{"formula": "Ba3 Mg1 Nb2 O9", "sg": "P-3m1, #164", "xc": "DFT (PBE)", "heat of formation [eV atom⁻¹]": -2.9}
{"formula": "cubic CsPbBr3", "xc": "PBE+D3(BJ)", "remark": "doubtful: it includes the strain energy of another functional's geometry", "heat of formation [eV atom⁻¹]": -1.5}
{"formula": "Al1 Cu2 Ga1 O4", "sg": "P2/m, #10", "xc": "DFT (PBE)", "heat of formation [eV atom⁻¹]": -1.7}
{"formula": "MoTiN2", "sg": "P-6m2", "xc": "DFT (LDA)", "heat of formation [eV atom⁻¹]": -1.4}